FeMnO₆Ti₂ (R3), wavelength: 193
functional: HSE06
HSE06 refractive index at 193 nm: 2.54
birefringence Δn (λ = 193 nm, HSE06 bands): 0.134

As₂Si₂Te₂Zn (P-42₁m), wavelength: 193
functional: HSE06
HSE06 refractive index at 193 nm: 1.77
birefringence Δn (λ = 193 nm, HSE06 bands): 0.014

Mn3TaO8 (P1), wavelength: 193
functional: HSE06
HSE06 refractive index at 193 nm: 2.21
birefringence Δn (λ = 193 nm, HSE06 bands): 0.280

inverse trirutile Cr2WO6 (P42/mnm), wavelength: 193
functional: HSE06
HSE06 refractive index at 193 nm: 2.20
birefringence Δn (λ = 193 nm, HSE06 bands): 0.157

tantalum oxynitride (Pbca), wavelength: 193
functional: HSE06
HSE06 refractive index at 193 nm: 2.23
birefringence Δn (λ = 193 nm, HSE06 bands): 0.301

zinc-blende ZnS (F-43m), wavelength: 193
functional: HSE06
HSE06 refractive index at 193 nm: 2.88
birefringence Δn (λ = 193 nm, HSE06 bands): 0.000

At₆LaLi₃ (C2/m), wavelength: 193
functional: HSE06
HSE06 refractive index at 193 nm: 2.35
birefringence Δn (λ = 193 nm, HSE06 bands): 0.379

TlMnBr3 (Pnma), wavelength: 193
functional: HSE06
HSE06 refractive index at 193 nm: 2.36
birefringence Δn (λ = 193 nm, HSE06 bands): 0.085